Compound; Symmetry; Method; Result
tetragonal ZnCa2O2Br2; I4/mmm; r²SCAN+rVV10 shifted to the HSE06 gap; "onset of direct absorption at 1 per μm 5.91 eV; computed onset above band gap 2.48 eV; onset of direct absorption at 10 per μm 6.13 eV; direct absorption at 589 nm 0.00 per μm; efficiency of an ideal solar cell 0.5 μm thick by direct absorption 0.0 %"
trigonal CuSrAtO6; P312; r²SCAN shifted to the HSE06 gap; "refractive index at long wavelengths 2.13; electronic permittivity 4.53; refractive index at 589 nm 2.28; birefringence at long wavelengths 0.196; birefringence at 589 nm 0.280; Abbe number 7.7"
rhombohedral NiKP3O9; R3; r²SCAN+U shifted to the HSE06 gap; "refractive index at long wavelengths 1.54; electronic permittivity 2.36; refractive index at 589 nm 1.55; birefringence at long wavelengths 0.021; birefringence at 589 nm 0.022; Abbe number 74"
monoclinic KHPo; Pm; r²SCAN+rVV10; resistivity times mean free path along worst axis 186 ×10⁻¹⁶ Ω m²